Calculated properties

1. cubic CaGeF6 (space group Fm-3m, No. 225): r²SCAN net moment 0.0 μB per atom
2. Y2MgBe4S (space group R-3m): r²SCAN net moment 0.0 μB per atom
3. rhombohedral KCdBr3 (space group R3c, No. 161): r²SCAN net moment 0.0 μB per atom
4. orthorhombic Na2Gd2MgS5 (space group Cmcm, No. 63): GGA-PBE net moment 0.0 μB per atom